According to r2SCAN meta-GGA, V_Ge^{0} in Ge5Si11 in P1 (1a site (0.49, 0.43, 0.69), Ge-rich conditions) has a defect formation energy of 3.48 eV.

According to r2SCAN meta-GGA, V_O^{0} in YCu2O4 in C2/c (Wyckoff position 8f (0.21, 0.42, 0.1), in the O-rich limit) has a defect formation energy of 2.58 eV.

According to r2SCAN meta-GGA, a neutral Zn vacancy in ilmenite-type ZnGeO3 in R-3 (Zn-rich) has a defect formation energy of 6.82 eV.

At the r2SCAN meta-GGA level, V_Zr^{0} in ZrAg2 in I4/mmm (Zr-rich) (remark: Another defect let the crystal relax to a form that is 6 meV per atom lower, so the crystal may be unstable, though in a metal so small a gain may come from the sampling of k-points) shows a defect formation energy of 1.41 eV.

At the r2SCAN meta-GGA level, V_F^{0} in Sr2SnS3F2 in Pnma (F-rich) shows a defect formation energy of 5.99 eV.

According to r2SCAN meta-GGA, a neutral Nb vacancy in Nb7B4C4 in Immm (site 4j at 0.5 0 0.08, Nb-rich) has a defect formation energy of 4.45 eV.

At the r2SCAN meta-GGA level, V_Mn^{0} in TiMn2Pt in P4/mmm (Mn-rich) shows a defect formation energy of 1.91 eV.

At the r2SCAN+rVV10 level, V_Bi^{0} in BiF5 in I4/m (Bi-rich) shows a defect formation energy of 12.89 eV.

According to r2SCAN meta-GGA, V_Ba^{0} in Ba2Hf7O16 in R-3 (Ba-rich) has a defect formation energy of 8.53 eV.

According to r2SCAN meta-GGA, a neutral O vacancy in Y3BiO7 in P-1 (site 2i at 0.3 0.07 0.51, O-rich) has a defect formation energy of 1.71 eV.

At the r2SCAN meta-GGA level, V_B^{0} in TaCo2B in P21/c (B-rich) shows a defect formation energy of 2.45 eV.

According to r2SCAN meta-GGA, V_Zn^{0} in ZnIn2SnP4 in I-42m (Zn-rich) has a defect formation energy of 3.43 eV.